Within r2SCAN, the (10-12) surface of Er5HgTl3 (space group P63/mcm) is found to have a surface energy γ of 1.12 J m-2.
Within r2SCAN, the (001) face of intermetallic TiAg3 (space group P4/nmm) is found to have a surface energy γ of 0.96 J m-2.
Within r2SCAN, the (213) face of beryllium cadmium tin arsenide BeCdSn2As4 (space group I-4) is found to have a surface energy γ of 0.72 J m-2.
The (10-11) face of intermetallic LaCo2Ga9 (space group P6/mmm) (spin polarisation off) was studied in PBEsol, where its surface energy γ equals 0.98 J m-2.